{"formula": "trigonal TlAlTeO₆", "sg": "P321, No. 150", "xc": "r2SCAN meta-GGA", "bulk modulus [GPa]": 171}
{"formula": "SrCa2SiO5", "sg": "P-4c2", "xc": "r2SCAN meta-GGA", "bulk modulus [GPa]": 60}
{"formula": "orthorhombic hafnium titanium oxide (HfTi₂O₆)", "sg": "Fddd, No. 70", "xc": "r2SCAN meta-GGA", "bulk modulus [GPa]": 197}
{"formula": "orthorhombic sodium scandium tin oxide (NaScSnO₄)", "sg": "Pmc2₁, No. 26", "xc": "DFT-LDA", "bulk modulus [GPa]": 129}
{"formula": "trigonal Tm₄MgC₂S₂Br₂", "sg": "P3̄m1, No. 164", "xc": "r²SCAN+rVV10", "bulk modulus [GPa]": 61}
{"formula": "trigonal nickel platinum aluminum silicide (Ni₂PtAl₂Si)", "sg": "P3̄m1, No. 164", "xc": "r2SCAN meta-GGA", "bulk modulus [GPa]": 179}
{"formula": "tetragonal manganese molybdenum nitride (Mn₃MoN₄)", "sg": "I4̄2m, No. 121", "xc": "r2SCAN meta-GGA", "bulk modulus [GPa]": 127}
{"formula": "Ni4Zn3Pb", "sg": "P4/nmm", "xc": "r2SCAN meta-GGA", "bulk modulus [GPa]": 77}